Computed values

r²SCAN predicts that Ca₃Au₂Zn₂P₄ (No. 164) has a mean Bader effective charge QB of Ca of 1.47 e, a mean Bader effective charge QB of Au of -0.69 e, a mean Bader effective charge QB of Zn of 0.63 e and a mean Bader effective charge QB of P of -1.07 e.

r²SCAN gives LaPd₆Pt₆ (No. 71) a mean Bader effective charge QB of La of 1.79 e, a mean Bader effective charge QB of Pd of 0.00 e and a mean Bader effective charge QB of Pt of -0.30 e.

r2SCAN+rVV10 predicts that LaInBr₄ (No. 166) has a mean Bader effective charge QB of La of 2.03 e, a mean Bader effective charge QB of In of 0.78 e and a mean Bader effective charge QB of Br of -0.70 e.

r2SCAN+U gives LiTl4Ni4O12 (P1) a mean Bader effective charge QB of Li of 0.86 e, a mean Bader effective charge QB of Tl of 1.61 e, a mean Bader effective charge QB of Ni of 1.42 e and a mean Bader effective charge QB of O of -1.08 e.

r2SCAN+rVV10 gives SrPdZrTe3 (P21/m) a mean Bader effective charge QB of Sr of 1.45 e, a mean Bader effective charge QB of Pd of -0.39 e, a mean Bader effective charge QB of Zr of 1.75 e and a mean Bader effective charge QB of Te of -0.94 e.

r²SCAN gives Cu₂MnGaSe₄ (No. 82) a mean Bader effective charge QB of Cu of 0.47 e, a mean Bader effective charge QB of Mn of 1.11 e, a mean Bader effective charge QB of Ga of 1.06 e and a mean Bader effective charge QB of Se of -0.78 e.

r2SCAN+rVV10 predicts that C₁₈H₁₀N₂SSe (No. 31) has a mean Bader effective charge QB of C of 0.08 e, a mean Bader effective charge QB of H of 0.07 e, a mean Bader effective charge QB of N of -1.28 e, a mean Bader effective charge QB of Se of 0.36 e and a mean Bader effective charge QB of S of 0.17 e.

r²SCAN gives Hf₆C₂ON₃ (No. 12) a mean Bader effective charge QB of Hf of 2.00 e, a mean Bader effective charge QB of C of -2.30 e, a mean Bader effective charge QB of O of -1.51 e and a mean Bader effective charge QB of N of -1.97 e.

r2SCAN+rVV10 gives C₂₂H₂₈I₂N₄O₂PtS₂ (No. 2) a mean Bader effective charge QB of I of -0.30 e.

r²SCAN predicts that CuAl₅Se₈ (No. 5) has a mean Bader effective charge QB of Cu of 0.41 e, a mean Bader effective charge QB of Al of 2.21 e and a mean Bader effective charge QB of Se of -1.43 e.

r2SCAN+rVV10 predicts that K₂LiGaBi₂ (No. 72) has a mean Bader effective charge QB of K of 0.74 e, a mean Bader effective charge QB of Li of 0.86 e, a mean Bader effective charge QB of Ga of 0.20 e and a mean Bader effective charge QB of Bi of -1.27 e.

r²SCAN gives Au₃Zn₂Ga₂ (No. 12) a mean Bader effective charge QB of Au of -0.77 e, a mean Bader effective charge QB of Zn of 0.53 e and a mean Bader effective charge QB of Ga of 0.63 e.

r2SCAN+rVV10 predicts that Cs₃Ce₃SnSe₈ (No. 166) has a mean Bader effective charge QB of Cs of 0.79 e, a mean Bader effective charge QB of Ce of 1.84 e, a mean Bader effective charge QB of Sn of 1.21 e and a mean Bader effective charge QB of Se of -1.14 e.

r²SCAN gives Zr3CoNiRhAl3 (P-6) a mean Bader effective charge QB of Zr of 1.50 e, a mean Bader effective charge QB of Co of -1.92 e, a mean Bader effective charge QB of Ni of -2.99 e, a mean Bader effective charge QB of Rh of -2.51 e and a mean Bader effective charge QB of Al of 0.97 e.

r²SCAN predicts that V₂Ni₆Pt (No. 12) has a mean Bader effective charge QB of V of 1.20 e, a mean Bader effective charge QB of Ni of -0.23 e and a mean Bader effective charge QB of Pt of -1.01 e.

r²SCAN predicts that V₆CoSn (No. 200) has a mean Bader effective charge QB of V of 0.43 e, a mean Bader effective charge QB of Co of -1.32 e and a mean Bader effective charge QB of Sn of -1.28 e.

r2SCAN+rVV10 predicts that C11H15N3O6 (P-1) has a mean Bader effective charge QB of C of 0.31 e, a mean Bader effective charge QB of H of 0.32 e, a mean Bader effective charge QB of O of -1.00 e and a mean Bader effective charge QB of N of -0.76 e.

r²SCAN gives M-type GdTaO4 (C2/c) a mean Bader effective charge QB of Gd of 2.24 e, a mean Bader effective charge QB of Ta of 2.95 e and a mean Bader effective charge QB of O of -1.30 e.

r2SCAN+U predicts that MgNi(TeO3)2 (C2/c) has a mean Bader effective charge QB of Mg of 1.76 e, a mean Bader effective charge QB of Ni of 1.37 e, a mean Bader effective charge QB of Te of 2.32 e and a mean Bader effective charge QB of O of -1.29 e.

r2SCAN+rVV10 predicts that Cs₂AuBr₇ (No. 139) has a mean Bader effective charge QB of Cs of 0.88 e, a mean Bader effective charge QB of Au of 0.50 e and a mean Bader effective charge QB of Br of -0.32 e.

r²SCAN gives PbBeSiO₄ (No. 8) a mean Bader effective charge QB of Pb of 1.46 e, a mean Bader effective charge QB of Be of 1.77 e, a mean Bader effective charge QB of Si of 3.32 e and a mean Bader effective charge QB of O of -1.64 e.

r²SCAN gives CaRuSn₄ (No. 140) a mean Bader effective charge QB of Ca of 1.36 e, a mean Bader effective charge QB of Ru of -0.89 e and a mean Bader effective charge QB of Sn of -0.12 e.

r²SCAN gives Ba5Nb4O15 (P-3m1) a mean Bader effective charge QB of Ba of 1.61 e, a mean Bader effective charge QB of Nb of 2.78 e and a mean Bader effective charge QB of O of -1.28 e.

r²SCAN predicts that La₃Co₂Ga₂N₃ (No. 139) has a mean Bader effective charge QB of La of 1.76 e, a mean Bader effective charge QB of Co of -0.24 e, a mean Bader effective charge QB of Ga of 0.10 e and a mean Bader effective charge QB of N of -1.67 e.

r²SCAN gives Pt₄Cu₃ (No. 146) a mean Bader effective charge QB of Pt of -0.28 e and a mean Bader effective charge QB of Cu of 0.37 e.

r²SCAN gives LaNiIn₄ (No. 63) a mean Bader effective charge QB of La of 1.37 e, a mean Bader effective charge QB of Ni of -0.66 e and a mean Bader effective charge QB of In of -0.18 e.

r²SCAN predicts that ZrTiPdAg (No. 99) has a mean Bader effective charge QB of Zr of 1.07 e, a mean Bader effective charge QB of Ti of 0.70 e, a mean Bader effective charge QB of Pd of -1.02 e and a mean Bader effective charge QB of Ag of -0.70 e.

r²SCAN gives Sc₁₁Pt₄Al₉ (No. 65) a mean Bader effective charge QB of Sc of 1.45 e, a mean Bader effective charge QB of Pt of -2.54 e and a mean Bader effective charge QB of Al of -0.65 e.

r2SCAN+U gives BaLa5Cr5TiO18 (P3) a mean Bader effective charge QB of Ba of 1.55 e, a mean Bader effective charge QB of La of 2.15 e, a mean Bader effective charge QB of Cr of 1.86 e, a mean Bader effective charge QB of Ti of 2.35 e and a mean Bader effective charge QB of O of -1.33 e.

r2SCAN+rVV10 predicts that Y₄Se₃S₂ (No. 12) has a mean Bader effective charge QB of Y of 1.84 e, a mean Bader effective charge QB of Se of -1.51 e and a mean Bader effective charge QB of S of -1.42 e.

r²SCAN gives Pd₅Cu₂Sn (No. 139) a mean Bader effective charge QB of Pd of -0.27 e, a mean Bader effective charge QB of Cu of 0.24 e and a mean Bader effective charge QB of Sn of 0.85 e.

r²SCAN predicts that Ra₂Os₇O₁₈ (No. 2) has a mean Bader effective charge QB of Ra of 1.72 e, a mean Bader effective charge QB of Os of 2.13 e and a mean Bader effective charge QB of O of -1.02 e.